HfSe$_{4}$Ti (#31), keeping the HfTiS$_{4}$ lattice; r²SCAN; density of states within about 0.4 eV of the Fermi energy: 0.229 states/eV per atom
Au$_{2}$CdMg$_{3}$Pd$_{6}$ (#107), keeping the Pd$_{6}$Au$_{2}$Zn$_{3}$Cd lattice; r²SCAN; density of states within about 0.4 eV of the Fermi energy: 0.230 states/eV per atom